Calculated properties

| Crystal | Space group | Case | Theory | Remark | Result |
|---|---|---|---|---|---|
| BN | F-43m | S on N's site next to S on N's site, in its lowest form at each charge | DD-r2SCAN | the pair may not be bound; not checked against measurements | min eig(Pij), elastic dipole tensor, q = +2, EF − E_VBM = 0 (positive for expansion) 46.5 eV; P2 (principal elastic dipole components ordered P1 ≤ P2 ≤ P3, positive = expansive), q = +2, EF = E_VBM 48.5 eV; largest principal value of the elastic dipole tensor in charge state +2 with the Fermi level at the VBM (positive for lattice expansion) 49.5 eV |
| InAs (F-43m) at a substitutional Ca doping level of 5.6×10²⁰ cm⁻³ (In-site dopant fraction x = 3.12%) | - | periodically repeated neutral impurity, at the pure host's r2SCAN+rVV10 lattice constants, SOC not included | r2SCAN meta-GGA | not checked against measurements | Ω_cell × rms hole–dopant matrix element Mkk′ for k and k′ 0.52 Å⁻¹ apart at 0.24 eV from the band edge 41 eV Å³ |
| aqueous [Sn(C3H4N2)2(H2O)3]²⁺ | - | roughly square pyramidal, singlet, ligand bound by 2 ring N, protonated at ring N ×2; ligand, in any protonation state: pyrazole | ωB97M-V/SMD//B3LYP-D4 with no outer waters | - | intrinsic atomic orbital (IAO) charge of the Sn atom 1.13 e; mean intrinsic atomic orbital charge per pyrazole ligand 0.24 e; mean IAO fragment charge per aquo ligand 0.13 e; max q_IAO(H) 0.441 e |
| substitutional Ta at the W site in a freestanding 2H-WS2 monolayer under a tensile biaxial strain of 4% | - | - | dielectric-dependent range-separated hybrid r2SCAN | such values missed their lab check | (0/-1) acceptor level above the valence band 0.85 eV; (0/-1) acceptor level below the conduction band 1.06 eV; ε(0/-1) vs. vacuum -5.32 eV |
| a-InGaZnO (In:Ga:Zn = 1:1:4) | - | O atom (bonded to 4 Zn; 3.07 Å from the defect) at an O vacancy holding one H (charge -1; as H on metal; the missing O was bonded to 1 Ga and 2 Zn; nearest metals Zn at 1.4 Å, Ga at 1.8 Å, Zn at 2.0 Å, Zn at 3.4 Å and In at 3.6 Å) | LAK on r2SCAN geometries | such values missed their lab check; a learned potential made the glass; it may ionize in a larger cell; metals trap two of the electrons, and in HSE06 such forms are almost never as stable as charge +1 | ¹⁷O QCC (C_Q) 2.18 MHz |
| orthorhombic Sb2Se3 | Pnma | interstitial Cr, with the pure elements as reservoirs | rev-vdW-DF2 with HSE06 band edges | a lower state may be missing; not checked against measurements | defect formation energy at mid-gap 0.19 eV; ground-state defect charge for EF − EV = Eg/2 3 e |
| ordered Hf0.5Zr0.5O2 | No. 7 | lanthanum-yttrium pair (La_Hf–Y_Hf), polar orthorhombic phase, Hf and Zr in alternate (001) planes, charge -1, spin 1/2, about C1 symmetry, nucleus: O with 1 Zr at 2.07 Å, 1 O at 2.13 Å, 1 Y at 2.22 Å and 1 La at 2.29 Å, with the most spin | HSE06 hybrid DFT | this charge is never the stable one | principal component of A(¹⁷O) with the smallest absolute value 29.9 MHz; principal component of A(¹⁷O) with the second-largest magnitude 31.1 MHz; largest-magnitude principal value of the ¹⁷O hyperfine tensor -236 MHz; core-polarisation term of the isotropic ¹⁷O HFCC 76.4 MHz |
| zero-bias MIM junction of FE ZrO2(001) (Pca2_1) with Cr(110) on both sides | - | 8 cation planes thick, bcc Cr strained to fit the film, abrupt single-domain model, polarization counted from cubic fluorite, at the interface that the polarization points away from | r2SCAN+rVV10 | not checked against measurements | distance along the interface normal from the film's last cations to the 1st electrode layer 2.66 Å; buckling of the interfacial electrode plane 0.35 Å; net Bader charge on the half of the electrode adjacent to the interface 3.67 e/nm²; average net Bader charge of the outermost O in the film -1.30 e; signed distance from the film's outermost cation plane to its outermost oxygen atom (outward positive) 1.47 Å |